one H2S on free-standing 1L h-BN with a ring hexavacancy (6 edge atoms, one H each) (at the transition state for passing through) was studied in r2SCAN+rVV10, where its 7th highest harmonic wavenumber of the guest species (membrane atoms fixed) equals 220 1/cm and its 8th highest harmonic wavenumber of the guest species (membrane atoms fixed) equals 141 1/cm.

Within r2SCAN+rVV10, one CH4 molecule on freestanding O-doped porous graphene (pore of one missing six-atom ring, 6 substitutional O atoms at the rim) (at the transition state for passing through) is found to have a harmonic frequency of the adsorbate's highest mode (frozen substrate) of 3271 1/cm, a harmonic frequency of the adsorbate's 2nd highest mode (frozen substrate) of 3250 1/cm, a fixed-sheet ν̃_harm of the 3rd highest guest mode of 3249 1/cm, a 4th highest harmonic wavenumber of the guest species (membrane atoms fixed) of 3133 1/cm, a 5th highest harmonic wavenumber of the guest species (membrane atoms fixed) of 1577 1/cm and a 6th highest harmonic wavenumber of the guest species (membrane atoms fixed) of 1553 1/cm.